Calculated properties

polar o-ZrO2 with 9.38% of the cations replaced by Ca and 4.69% of the O sites left vacant as compensation, stress-free, one quasi-random Zr29Ca3O61 cell, single domain, axis 1 the long one and 3 along the polarization as counted from fluorite by r²SCAN+rVV10 (remark: the polar phase is strongly distorted) -> unrelaxed-ion elastic constant C33 414 GPa
Sn-substituted wurtzite Zn0.67Mg0.33O (cation-site fraction 4.17%) with compensating cation vacancies (cation-site fraction 4.17%), stress-free, one quasi-random Zn28Mg16Sn2O48 cell, single domain by r²SCAN+rVV10 -> unrelaxed-ion elastic constant C33 268 GPa
polar o-Hf0.5Zr0.5O2 with 6.25% of the cations replaced by Sc and 1.56% of the O sites left vacant as compensation, (001) film at -2% biaxial strain, one quasi-random Hf15Zr15Sc2O63 cell, single domain, axis 1 the long one and 3 along the polarization as counted from fluorite by r²SCAN+rVV10 -> unrelaxed-ion elastic constant C33 454 GPa
Si-doped polar orthorhombic Hf0.5Zr0.5O2 (Pca2₁) with Si on 6.25% of cation sites, (001) film at -3% biaxial strain, one quasi-random Hf15Zr15Si2O64 cell, single domain, axis 1 the long one and 3 along the polarization as counted from fluorite by r²SCAN+rVV10 -> unrelaxed-ion elastic constant C33 443 GPa
polar o-ZrO2 with 6.25% of the cations replaced by Gd and 1.56% of the O sites left vacant as compensation, (111) film at +2% biaxial strain, one quasi-random Zr30Gd2O63 cell, single domain, axis 1 the long one and 3 along the polarization as counted from fluorite by r²SCAN+rVV10 -> unrelaxed-ion elastic constant C33 407 GPa
ZrO2, polar orthorhombic phase (Pca21), (101) film at +3% biaxial strain, single domain, axis 1 the long one and 3 along the polarization as counted from fluorite by r²SCAN+rVV10 -> unrelaxed-ion elastic constant C33 411 GPa
polar o-Hf0.5Zr0.5O2 with 12.5% of the cations replaced by Sm and 3.12% of the O sites left vacant as compensation, stress-free, one quasi-random Hf14Zr14Sm4O62 cell, single domain, axis 1 the long one and 3 along the polarization as counted from fluorite by r²SCAN+rVV10 (remark: the polar phase is strongly distorted) -> unrelaxed-ion elastic constant C33 442 GPa